In7NAs6 (R3m), +1.6% biaxial strain in the (0001) plane, other dimensions held; r2SCAN; mean distance to the nearest neighbour 2.565 Å; shortest distance from N to its first shell of neighbours 2.170 Å; longest distance from N to its first shell of neighbours 2.170 Å
CdZn7O8 (P3m1), +1% biaxial strain in the (11-20) plane; HSE06; calculated band gap 1.70 eV